DFT results

| formula | functional | Mo-N distance in the transition state (breaking bond) [Å] | magnitude of the transition state's imaginary frequency (rigid slab) [cm-1] | net Bader charge on the adsorbate in the transition state [e] | zero-point correction to the forward barrier [eV] |
|---|---|---|---|---|---|
| the reaction Mo((CH3)3CNH)((CH3)3CN)N* → Mo((CH3)3CN)N* + (CH3)3CNH* on Mo/N-terminated β-Mo2N(001) | rev-vdW-DF2 | 3.05 | 95 | -1.27 | -0.03 |